Computed values

At the r2SCAN with hybrid band edges level, amorphous Ta0.6Y0.4O2.1 on GaN (remark: a learned potential made the glass; this method failed a lab check: barrier for electrons) shows an electron barrier of 1.414 eV.

At the r2SCAN+rVV10 with HSE06 band edges level, thortveitite-type In₂Si₂O₇(110) with a tetragonal NbP(103) overlayer (remark: this method failed a lab check: a barrier's change between two metals on one substrate) shows an electron barrier of 0.80 eV and a hole barrier of 3.98 eV.

According to a dielectric-dependent hybrid with spin–orbit coupling, β-Ga1.75Al0.25O3/β-AlGa0.75In0.25O3 on a (010) β-Ga1.75Al0.25O3 substrate (remark: this method failed a lab check: barrier for holes) has a hole barrier from the first layer into the second of 0.128 eV.

According to r2SCAN+rVV10, cubic ZrO₂(111) on hexagonal Co(0001) (remark: this method missed its lab check) has a static permittivity of the film's bulk crystal along the normal of 37.8 and an electronic permittivity of the film's bulk crystal along the normal of 5.33.